{"formula": "Zr2Au", "sg": "I4/mmm, no. 139", "xc": "r2SCAN meta-GGA", "energy of formation [eV/atom]": -0.45}
{"formula": "Mg3Rh4B2", "sg": "Cmmm", "xc": "r2SCAN meta-GGA", "energy of formation [eV/atom]": -0.40}
{"formula": "SrZrGeO5", "sg": "C2/c", "xc": "HSE06 hybrid DFT", "energy of formation [eV/atom]": -2.85}
{"formula": "La8NiIr5", "sg": "I-4, no. 82", "xc": "r2SCAN meta-GGA", "energy of formation [eV/atom]": -0.69}
{"formula": "silver bismuth telluride", "sg": "R-3m, no. 166", "xc": "optB86b-vdW", "energy of formation [eV/atom]": -0.14}
{"formula": "UMg3Ir4", "sg": "P4/mmm, no. 123", "xc": "r2SCAN meta-GGA", "energy of formation [eV/atom]": -0.54}
{"formula": "BaSrHfZrO6", "sg": "F-43m, no. 216", "xc": "r2SCAN meta-GGA", "energy of formation [eV/atom]": -3.60}
{"formula": "GdPdSi3", "sg": "P2/m", "xc": "r2SCAN+rVV10", "energy of formation [eV/atom]": -0.67}
{"formula": "HfZrTi2P2", "sg": "Pmc21, no. 26", "xc": "r2SCAN meta-GGA", "energy of formation [eV/atom]": -1.25}
{"formula": "Y3Zn4Si4", "sg": "Immm", "xc": "r2SCAN meta-GGA", "energy of formation [eV/atom]": -0.51}
{"formula": "Sc3Mg8", "sg": "R-3m", "xc": "r2SCAN+rVV10", "energy of formation [eV/atom]": -0.02}
{"formula": "Sr2ZnSbP", "sg": "P-6m2, no. 187", "xc": "r2SCAN+rVV10", "energy of formation [eV/atom]": -0.83}